At the r2SCAN ΔSCF on r2SCAN+rVV10 geometries level, a B atom (bonded to 3 F, and to O of the surface) of intact adsorbed BF3 on clean monoclinic HfO2(-111) slab (adsorbate coverage of 0.76 per nm²) (remark: not checked against measurements) shows a core-level B 1s binding-energy shift (relative to B bonded to 3 F in gaseous BF3) of -3.66 eV, an initial-state part of the B 1s shift (relative to B bonded to 3 F in gaseous BF3) of -1.11 eV and a final-state (screening) part of the B 1s shift (relative to B bonded to 3 F in gaseous BF3) of -2.55 eV.
At the HSE06 ΔSCF on r2SCAN geometries level, B on Ga's site next to Sn on Ga's site in zinc-blende GaAs (space group F-43m) (charge +1, atom: B with 4 As at 2.16 to 2.17 Å, part of the defect) (remark: such values missed their lab check, which had only other elements; one k-point can split like atoms by about 0.3 eV) shows a core-level B 1s binding-energy shift (relative to B on Ga's site at charge 0) of 0.26 eV.
At the RPBE ΔSCF on r2SCAN+rVV10 geometries level, a B atom (in B2H5; bonded to 3 H and B, and to 2 Pd of the surface; one of 2 alike) of reacted B2H6 (split into B2H5 (on Pd) and H (on Pd)) on clean Pd(111) surface (adsorbate coverage of 0.95 per nm²) (remark: not checked against measurements; other products may be lower) shows a core-level B 1s binding-energy shift (relative to B bonded to 4 H and B in gaseous B2H6, after adding the adsorbate-free surface's work function) of -2.94 eV.
According to r2SCAN ΔSCF on r2SCAN+rVV10 geometries, a B atom (in BHO; bonded to O, and to 2 O of the surface) of the adsorbed product of the step O-H* + O-B(OH)2* → (O)2B(OH)* + H2O (earlier: BCl3 binds at O-H and loses Cl as HCl, then H2O replaces the grafted group's Cl with OH, releasing HCl (twice)) on non-crystalline SiO2 carrying 4.1 OH per nm² of surface (adsorbate coverage of 0.69 per nm²) (remark: not checked against measurements; one small patch, and a learned potential made the glass; the surface is metastable, as it has a lower form; the product may have lower forms) has a core-level B 1s binding-energy shift (relative to B bonded to 3 Cl in gaseous BCl3) of -0.79 eV, an initial-state part of the B 1s shift (relative to B bonded to 3 Cl in gaseous BCl3) of -1.09 eV and a final-state (screening) part of the B 1s shift (relative to B bonded to 3 Cl in gaseous BCl3) of 0.30 eV.